Computed values

Calculations on a Ga atom (bonded to 4 O; 3.48 Å from the defect) at an O vacancy holding one H (charge +1; as H on metal; the missing O was bonded to 3 Ga; nearest metals Ga at 1.7 Å, Ga at 1.9 Å, Ga at 2.4 Å, Ga at 3.6 Å and Ga at 3.8 Å) in amorphous In-Ga-Zn oxide (In:Ga:Zn = 1:4:1) with r²SCAN (remark: not checked against measurements; a learned potential made the glass; without the cell's charged background, about 0.2 eV higher per unit of positive charge; with the core hole its sign may differ) yield a Ga 1s BE shift (initial state only) vs. mean Ga BE of the defect-free film of -0.10 eV and an initial-state Ga 1s core-level binding energy shift relative to the same atom in the defect-free structure of 0.22 eV.
With PBEsol on r²SCAN geometries, we obtain for Mg on Ta's site in TaC in Fm-3m (rich limits set by the pure elements or spontaneous vacancies, ignoring other compounds) (remark: not checked against measurements) a solution energy of Mg under Ta-rich conditions, relative to bulk Mg of 0.66 eV and a solution energy of Mg under C-rich conditions, relative to bulk Mg of 0.23 eV.
Calculations on the (Ta_{Zr}–Ga_{Zr}) defect complex in monoclinic zirconia in No. 14 (charge 0, atom: Ta with 7 O at 1.94 to 2.28 Å, part of the defect) with r²SCAN ΔSCF (remark: such values missed their lab check, which had only other elements; the frozen core may make Ta's shifts 10 to 20% too large) yield a ΔEB(Ta 4f) relative to Ta_Zr (q = +1) of -0.37 eV, a Ta 4f initial-state CLS vs. Ta_Zr (q = +1) of -0.38 eV and a core-hole screening contribution to the Ta 4f binding-energy shift with respect to substitutional Ta_Zr with charge +1 of 0.01 eV.
With RPBE, we obtain for Al-site Mg at the Σ11 (113) symmetric grain boundary ([1-10] tilt axis) of L12-type Al3Sc (one solute atom per 1.11 nm²) (remark: not checked against measurements) a minimum segregation energy over all sites, relative to a substitutional site in bulk Al3Sc (negative if bound) of -0.13 eV.
Calculations on one F atom replacing one O atom in amorphous In-Ga-Zn oxide (In:Ga:Zn atomic ratio 2:1:2) (mean over sites) with HSE06 (relaxed in HSE06) + transition-state theory with r²SCAN prefactors (remark: a learned potential made the glass; not checked against measurements; a lower hop is often missed; one hop doesn't show how mobile it is) yield a log10 of the F jump frequency per second via the lowest-barrier path, q = +1, at 100 °C of -6.5, a log10 of the F jump frequency per second via the lowest-barrier path, q = +1, at 250 °C of -0.8 and a log10 of the F jump frequency per second via the lowest-barrier path, q = +1, at 400 °C of 2.3.
With PBEsol, we obtain for the band of the rock of NH2 bonded to N and Rh (mixed with the twist of NH2 bonded to N and Rh; bend of NH bonded to N and two Rh; one mode per cell) at the reacting site after the step N2H4 → NHNH2* + H* (N2H4 dissociates at a bond to H) on Rh(111) (clean) (1.0 nm² cell) (remark: such values missed their lab check in r2SCAN+rVV10; the product may have lower forms) a harmonic vibrational wavenumber ν̃ of 609 cm-1.
With r²SCAN-D4//ωB97X-D3(BJ), we obtain for the product complex of the gas-phase protolysis Rh(EtCp)(cod) + HI → Rh(cod)I + EtCpH (singlet; EtCpH: 1-ethylcyclopentadiene, cod: 1,5-cyclooctadiene) (remark: not checked against measurements) a H − H(separated reactants) at 298 K of -41.5 kJ/mol.
Calculations on Si_2O≡Si dangling bond near the Si(001)/HfSiO4 interface (0.6 Å into the Si from interface 2, the lower (001) face of Si against HfSiO4, total charge 0, reaction: Si-H + H′2 → Si-H′ + HH′) with r²SCAN + transition-state theory with a kT/h prefactor (remark: one path at one site in one model; the same calculation in HSE06 missed its lab check) yield a log10(kf/s⁻¹) with zero-point energy correction at 125 °C of -12.3, a log10(kf/s⁻¹) with zero-point energy correction at 400 °C of -1.8, a log10 kr (s⁻¹, ZPE-corrected, T = 125 °C) of -12.8 and a log10 kr (s⁻¹, ZPE-corrected, T = 400 °C) of -2.1.
Calculations on migration of the O interstitial in titanium carbide in No. 225 (at rest O takes a site of C and pushes that atom out, under 1 bar of O2, as if the solution stayed dilute and no compound formed) with RPBE + harmonic transition-state theory on rescaled r²SCAN geometries and vibrations (remark: not checked against measurements; a lower path may have been missed; beyond the dilute limit, so only a formal value) yield a common logarithm of the permeability coefficient in atoms per metre per second at 100 °C of -29.0, a common logarithm of the permeability coefficient in atoms per metre per second at 400 °C of -8.4 and a common logarithm of the permeability coefficient in atoms per metre per second at 800 °C of 1.3.
Calculations on an O vacancy near the interface of amorphous Al2O3 on ZnO(11-20) (3.5 Å into the amorphous Al2O3 from interface 2, at a site bonded to 3 Al) with r²SCAN (remark: one site in one model; one charge is only metastable; a nearby site is lower; a lower state of another sort isn't counted; not converged with the cell's size; a lower structure may be missing; the same calculation in HSE06 missed its lab check) yield a trap energy ET − EV for the +2/+1 transition, with respect to the ZnO valence band of 2.02 eV.
With PBEsol on HSE06 geometries, we obtain for Ca on Al's site next to interstitial H in α-Al2O3 in R-3c (charge +2, spin 1, about C1 symmetry, nucleus: Al with 6 O at 1.80 to 2.19 Å, 2.19 Å from the atom with the most spin) an e²qQ/h of ²⁷Al of -6.67 MHz and a site spin magnetisation (Voronoi-cell integration) of -0.002 electrons.
Calculations on the etch step (*O)2SiF2 + HF(g) + NH3(g) → (*O)SiF3 + *OH + NH3(g) (HF breaking the Si-O back bond, with NH3 as the proton's relay) on amorphous SiO2 with 4.1 OH per nm² (at a site where one Si atom starts bonded to F at 1.58, F at 1.58, O at 1.59, O at 1.61 Å, 1.45 nm² cell) with ωB97M-V//r²SCAN+rVV10 with a CCSD(T) cluster correction (remark: not checked against measurements; one patch of a glass that a learned potential made; one site of one small amorphous model; the product is barely a minimum; the reference surface relaxed to a lower form; the surface is metastable, as it has a lower form) yield a reaction energy with products still adsorbed, relative to the separated reactants of -0.99 eV.
With r²SCAN ΔSCF on r²SCAN+rVV10 geometries, we obtain for an F atom (bonded to C, and to Al of the surface; F-C 1.43 Å, F-surface Al 1.97 Å) of intact adsorbed hexafluoroacetylacetone (enol) on clean AlN(10-10) (coverage 1.08 per nm²) (remark: not checked against measurements; at best metastable, as a reacted form is lower) a F 1s binding energy shift with respect to F bonded to C in Hhfac vapor, average of 3 like atoms of -0.59 eV, an initial-state part of the F 1s shift (relative to F bonded to C in gaseous Hhfac, a mean over 3 such atoms) of 1.27 eV and a final-state (screening) part of the F 1s shift (relative to F bonded to C in gaseous Hhfac, a mean over 3 such atoms) of -1.86 eV.
Calculations on the insertion channel of the gas-phase SiF2 + Ti(CH3)Cl3 reaction leading to Ti(SiF2CH3)Cl3 with CCSD(T)//ωB97X-D3(BJ) (remark: the same calculation in ωB97M-V missed its lab check on activation energies; its basis overbinds saddles with such heavy atoms, so the barrier is probably too low) yield an activation enthalpy at 298 K relative to the separated reactants on the singlet surface of 13.8 kJ/mol.
Calculations on CoAl in Pm-3m (in compression along [111], other stresses relaxed) with r²SCAN (remark: past the first instability in r2SCAN) yield a minimum Co–Al distance at maximum stress among atoms that are neighbors in the unstrained crystal of 1.71 angstrom, a max. Co-Al interatomic distance at max. stress (zero-strain neighbor list) of 2.53 angstrom, a d_min(Co–Co) at peak stress (neighbor pairs of the unstrained lattice) of 2.72 angstrom, a longest Co–Co bond length at peak stress (bonds as defined in the unstrained crystal) of 2.72 angstrom, a d_min(Al–Al) at peak stress (neighbor pairs of the unstrained lattice) of 2.72 angstrom and a longest Al–Al bond length at peak stress (bonds as defined in the unstrained crystal) of 2.72 angstrom.
With HSE06//r²SCAN+rVV10, we obtain for the removal of one surface atom as SiH(g) on initially bare 4H-SiC(11-20) after adsorption of 11.2 H per nm² (1.07 nm² cell) (remark: not checked against measurements; an upper bound) an energy cost of removal at the easiest site found, with any ligands abstracted from the surface of 9.52 eV.
Calculations on the (V_{Ga}–S_{O}) defect complex in β-gallium oxide in No. 12 (on the Ga site with 4 O neighbours at a mean 1.84 Å and the O site with 3 Ga neighbours at a mean 1.91 Å, net spin 0 μB at charge -1 and 1 μB at charge -2, in a metastable form at charge -1) with HSE06 (remark: the same atoms are lower as another defect; a lower electronic state was found; one charge is never the lowest (negative U); such energies were too low in their lab check) yield a vertical absorption energy for exciting an electron from the defect at charge -2 to the conduction band of 3.70 eV.
With r²SCAN ΔSCF, we obtain for a hydroxyl's O at interstitial H (charge -1; with two electrons trapped on metals) in amorphous In-Ga oxide (In:Ga = 2:1) (remark: a learned potential made the glass; without the cell's charged background, about 0.2 eV higher per unit of positive charge; most sites may ionize in a larger cell; some sites aren't minima in HSE06; some sites include a lasting rearrangement of the glass; most sites are probably less stable than at charge +1) a mean O 1s core-level binding-energy shift over 33 sites (relative to the O mean in the defect-free film) of 1.11 eV, a ΔBE(O 1s) relative to the O mean in the defect-free film (min of 33 sites) of 0.23 eV, a highest O 1s core-level shift among 33 sites, relative to the mean O 1s binding energy of the defect-free film of 2.07 eV, a ΔEB(O 1s) relative to the O average in the defect-free film (mean of the 5 sites coordinated to 2 In) of 0.80 eV, an average O 1s BE shift for the 10 sites with 2 In and 1 Ga nearest neighbors (vs. the O mean in the defect-free film) of 1.38 eV and a ΔEB(O 1s) relative to the O average in the defect-free film (mean of the 14 sites coordinated to 3 In) of 0.99 eV.
Calculations on a Zn atom (bonded to 4 O; 3.85 Å from the defect) at an O vacancy (charge +2; the missing O was bonded to 3 In and 1 Zn; nearest metals In at 2.0 Å, Zn at 2.3 Å, In at 2.4 Å, In at 2.7 Å and In at 3.5 Å) in In-Zn-O in the amorphous phase (In:Zn at. ratio 1:3) with LAK on r²SCAN geometries (remark: such values missed their lab check; a learned potential made the glass; includes a lasting rearrangement of the glass) yield a ⁶⁷Zn NQCC (C_Q) of 26.1 MHz.
Calculations on an O atom (bonded to 2 Ga and 1 Zn; to 2 Ga and 2 Zn without the defect; 3.59 Å from the defect) at an O vacancy with one H 2.5 Å away (charge -1; as H on metal; the missing O was bonded to 2 Ga and 2 Zn; the metals nearest to the vacant site are Zn at 1.6 Å, Ga at 2.1 Å, Ga at 2.2 Å, Zn at 2.4 Å and Ga at 3.6 Å) in Ga-Zn-O in the amorphous phase (Ga:Zn at. ratio 2:1) with LAK on r²SCAN geometries (remark: such values missed their lab check; a learned potential made the glass; metals trap two of the electrons) yield a ¹⁷O QCC (C_Q) of -2.37 MHz.
Calculations on the band of the antisymmetric N-H stretch of NH2 bonded to Si (one mode per cell) at the reacting site before the step N-H* + N-HfCl3* → (N)2HfCl2* + HCl (earlier: HfCl4 binds at N-H and loses Cl as HCl) on NH2/NH-terminated β-Si3N4(0001) (6.0 NH2 nm⁻², 6.0 NH nm⁻²) (1.5 nm² cell) with PBEsol (remark: not checked against measurements) yield an out-of-plane IR intensity per cell of 2.5 km/mol.
Calculations on an N atom (in C2H6N; bonded to 2 C, and to 2 Cu of the surface) of the adsorbed product of the step SiMe3(NMe2) → SiMe3* + NMe2* on bare Cu(110) (coverage 0.93 per nm²) with PBEsol ΔSCF on r²SCAN+rVV10 geometries (remark: its lab check passed, but had no case like this; the product may have lower forms) yield a binding energy of the N 1s photoemission line (zero at the Fermi level, calibrated using one measured line) of 397.92 eV.
With r²SCAN ΔSCF, we obtain for an O atom (neighbours Zn at 1.91 Å (which has 4 O), Zn at 1.97 Å (3 O), In at 2.04 Å (4 O); 2.39 Å from the defect) at an O vacancy (charge 0; the missing O was bonded to 2 In and 2 Zn; nearest metals Zn at 1.6 Å, Zn at 1.8 Å, In at 1.8 Å, In at 2.5 Å and Zn at 3.7 Å) in In-Ga-Zn oxide (amorphous, 3:1:1 metal atomic ratio) (remark: not checked against measurements; a learned potential made the glass) an O 1s chemical shift in binding energy, referenced to the average of all O sites in the defect-free film of -0.41 eV.
Calculations on a Zn atom (bonded to 5 O; 3.54 Å from the defect) at an O vacancy holding one H (charge +1; as H on metal; the missing O was bonded to 1 In and 2 Ga; nearest metals Ga at 1.7 Å, Ga at 2.1 Å, In at 2.5 Å, Ga at 3.0 Å and Zn at 3.6 Å) in amorphous In-Ga-Zn oxide (In:Ga:Zn = 3:2:1) with LAK on r²SCAN geometries (remark: such values missed their lab check; a learned potential made the glass) yield a ⁶⁷Zn NQCC (C_Q) of 26.5 MHz.
With r²SCAN + one-dimensional multiphonon theory with HSE06 coupling, we obtain for Ni_{i} in monoclinic hafnium oxide in No. 14 (net spin 1 μB at charge +3 and 0 μB at charge +2) (remark: the host also self-traps holes; from an extrapolated curve; the repulsion is overstated; depends on where the coupling is taken; such values missed their lab check badly, and real capture can be far faster) a direct multiphonon hole capture cross-section at 300 K, charge state +2 of 7.6e-24 cm².
Calculations on migration of the K interstitial in rhombohedral perovskite lanthanum aluminate (path: the lowest for long-range travel, charge +1) with PBEsol (remark: rough, as the host's stress is far from linear; a rival form or path lies close; not checked against measurements) yield a migration volume (positive if pressure raises the barrier) of 4.6 Å^3, a strain derivative of the migration barrier for biaxial strain in the (001) plane (tensile positive) of -90 meV/%, a minimum strain derivative of the migration barrier over orientations, uniaxial stress along [100] (tensile strain positive) of -235 meV/% and a (∂Em/∂ε)_max over orientations, uniaxial stress along [100], tension positive of 109 meV/%.
With r²SCAN, we obtain for Au_{B} in Al7BN8 in No. 8 (an ordered alloy) (remark: this charge state isn't settled) a Bader charge on Au for defect charge state q = +1 of 0.71 e and a Bader charge on Au for defect charge state q = 0 of 0.58 e.
With r²SCAN on HSE06 geometries, we obtain for Si on La's site next to a vacancy of O in hexagonal La2O3 in P-3m1 (charge 0, spin 1/2, on the O site with 4 La at a mean 2.39 Å, about Cs symmetry, nucleus: O with 4 La at 2.33 to 2.43 Å, 2.43 Å from the atom with the most spin, mean of 2 alike) (remark: this charge is never the stable one; in a test radical the isotropic part was over 25% off the all-electron value) an isotropic part of the ¹⁷O hyperfine tensor of -4.53 MHz and an A_dip(¹⁷O) (A∥ = A_iso + 2A_dip) of -3.70 MHz.
Calculations on O migration by the interstitial mechanism in NiSi in Pnma (in the fastest direction, along [010], under 1 bar of O2, as if the solution stayed dilute and no compound formed) with r²SCAN+rVV10 + harmonic transition-state theory on rescaled r²SCAN geometries and vibrations (remark: not checked against measurements) yield a common logarithm of the permeability coefficient in atoms per metre per second at 100 °C of 11.2, a common logarithm of the permeability coefficient in atoms per metre per second at 400 °C of 14.0 and a common logarithm of the permeability coefficient in atoms per metre per second at 800 °C of 15.4.
Calculations on the (Sb_{Si}–As_{Si}) defect complex in diamond cubic silicon in No. 227 (net spin 1 μB at charge +1 and 0 μB at charge 0) with HSE06 + one-dimensional multiphonon theory (remark: it has rearranged away from the named sites; the pair isn't bound at some charges; one vibration describes it poorly; from an extrapolated curve; near or past the s-wave limit, so it only shows fast capture; such values missed their lab check badly, and real capture can be far faster) yield an electron-capture cross section of the +1 charge state at 300 K, direct multiphonon process of 3.8e-12 cm², an electron-capture cross section of the +1 charge state at 150 K, direct multiphonon process of 1e-11 cm², an electron-capture cross section of the +1 charge state at 450 K, direct multiphonon process of 2.1e-12 cm², a Cn (300 K, direct multiphonon capture, defect charge q = +1 before capture) of 7.9e-05 cm³/s and an Ea of the electron capture cross section around 300 K, defect initially in charge state +1 of -0.04 eV.
With r²SCAN, we obtain for the (S_{Ge}–As_{Ge}) defect complex in alpha-germanium (at the measured lattice, charge +1, C3v symmetry, local vibrational mode: the only one, 2-fold degenerate) an ω_harm of 313 cm-1, a harmonic wavenumber for a supercell of 64 lattice sites with single-k-point sampling of 306 cm-1 and an ω_harm (³²S → ³⁴S at the defect S atom) of 307 cm-1.
With r²SCAN+rVV10, we obtain for a RhAl(001)/PbZr0.5Ti0.5O3(001)/RhAl(001) capacitor (P4mm film, Rh-terminated electrodes) under short-circuit boundary conditions (16 cation planes thick, ending in (Zr,Ti)O2 below and PbO above, ordered alloy, CsCl-type RhAl strained to fit the film, abrupt single-domain model, polarized away from the top interface, planes counted from the interface that the polarization points away from) (remark: not checked against measurements; the electrode is strained by up to 5.2%) a local density of states at the Fermi energy in cation plane 1 of 0.11 per eV per cation, a local density of states at the Fermi energy in cation plane 2 of 0.019 per eV per cation, a local density of states at the Fermi energy in cation plane 3 of 0.0058 per eV per cation, a local density of states at the Fermi energy in cation plane 4 of 0.00092 per eV per cation, a local density of states at the Fermi energy in cation plane 5 of 0.00026 per eV per cation and a local density of states at the Fermi energy in cation plane 6 of 3e-05 per eV per cation.